Computed values

Formula  Symmetry  System  Theory  Remark  Result
Al₂CuYb  C2/m  neutral Al_{Yb} defect (20-fold site), 36-atom supercell, referenced to the pure elements  DFT (r2SCAN)  doubtful: it includes the strain energy of another functional's geometry  formation energy 2.7 eV
K4Ca4AsP3  I4mm  -  MACE-MPA-0 (machine-learned potential)  -  K0 24 GPa
half-Heusler PdZrGe  -  -  MACE-MPA-0+D3(BJ) (machine-learned potential)  -  min. optical phonon freq. at Γ (imag. as negative) 183.6 cm-1
ordered Cd₀.₈Zn₀.₂S₀.₈Te₀.₂  R3m  Cu_{Cd} defect (site 4 of 4), site fraction 1/16  DFT (r2SCAN)  -  lattice constant a 4.119 Å; lattice parameter c 51.77 Å; ⟨dNN⟩ (dopant site, 4-fold coordination) 2.347 Å; relative variation of the volume per atom -2.276 %